Simulation summary

Task: estimate the r2SCAN+rVV10 result for Sn-doped t-HfO2 (P42/nmc, 25% Sn on cation sites) (unstressed, disorder represented by a single Hf24Sn8O64 quasirandom cell) (remark: the tetragonal cell is distorted, and is tetragonal only on average).
Answer: Sn effective coordination number 5.7, average bond length lav of Sn 2.060 angstrom, Hf effective coordination number 6.2, average bond length lav of Hf 2.119 angstrom, O effective coordination number 3.0 and average bond length lav of O 2.104 angstrom